{"compound": "MnCu2Al3", "space_group": "Cmmm", "method": "HSE06", "remark": "doubtful: it relaxed to a cell whose proportions differ from the given one's by over 8%", "total magnetic moment per atom [μ_B/atom]": 0.00}
{"compound": "Sc2Y", "space_group": "I4/mmm", "method": "r²SCAN", "E_form [eV/atom]": 0.08}